| Compound | Case | Functional | Remark | Permeation barrier (highest point on the lowest-barrier path through the glass, relative to the free gas) [eV] | Diffusion barrier (highest point on the lowest-barrier path through the glass, relative to the lowest-energy site) [eV] |
|---|---|---|---|---|---|
| densified glassy SiO2 | one N2 molecule, diffusion bottleneck of a single cell, in an Si7O7 ring, centered 1.93 Å from the closest atom of the guest-free glass, closest contact d(N–O) = 2.45 Å | rev-vdW-DF2 on r2SCAN+rVV10 geometries | not checked against measurements; the glass is a bond-switching model | 2.15 | 2.09 |